{"compound": "DyFeB4", "space_group": "P2/m", "method": "r2SCAN meta-GGA", "incompressibility [GPa]": 205}
{"compound": "MgGa2SnN4", "space_group": "I-42m", "method": "r2SCAN meta-GGA", "incompressibility [GPa]": 163}